Computed values

interstitial Cl in amorphous Ga-Zn oxide (Ga:Zn = 1:5), charge -1, as a chloride ion, with Cl bonded to Zn at 2.33 Å, Zn at 2.54 Å, Zn at 2.66 Å, Zn at 2.82 Å by DFT-r2SCAN (remark: a learned potential made the glass) -> highest harmonic vibrational frequency of the defect atoms (host fixed) 260 cm-1, QTAIM charge of that Cl atom -0.68 e